FePtPd6 (space group No. 123) by LAK → net spin moment 0.69 μ_B/atom
B20 MnSi (space group No. 198), (001) biaxial strain, ε = -0.5% by vdW-DF-cx → net spin moment 0.47 μ_B/atom [expt.: unstrained MnSi (B20, P213): saturation moment per atom 0.2 μB (spontaneous moment per Mn; helimagnetic in zero field)]
Ba2FeTaO6 (space group No. 225) by r²SCAN+rVV10 → net spin moment 0.50 μ_B/atom
Fe7Ge4 (space group No. 187) by DFT (LDA) → net spin moment 1.07 μ_B/atom
SrCaRu2O6 (space group No. 121) by vdW-DF-C09 → net spin moment 0.24 μ_B/atom
FeCoNi2 (space group No. 166) by LAK → net spin moment 1.53 μ_B/atom
VSn2S2Se4 (space group Cm), +2.25% biaxial strain in the (001) plane, other dimensions held by DFT (LDA) → net spin moment 0.09 μ_B/atom
Rb2V2O5F2 (space group C2/c) by DFT-r2SCAN → net spin moment 0.00 μ_B/atom